DFT results

3C-SiC (space group F-43m), P on Si's site, charge +1, no free-carrier scattering, 1e20 defects/cm³
functional: PBEsol (partly with r2SCAN force constants) + T-matrix and Boltzmann transport
remark: the same calculation in r2SCAN missed its lab check on dopants that give free carriers; the defect's scattering is probably a little low
reduction in lattice thermal conductivity at room temperature: 5.1 %
extra thermal resistivity at room temperature: 0.11 m K/kW